Within r²SCAN+rVV10, Ba3InSe4Br (I4/mcm) is found to have a formation energy of -1.99 eV/atom.